DFT results

- Si2CGe [No. 6], neutral C vacancy defect (site 2 of 3), calculated in a cell of 24 atoms: PBEsol density of states within about 0.4 eV of the Fermi level 0.199 states/eV per atom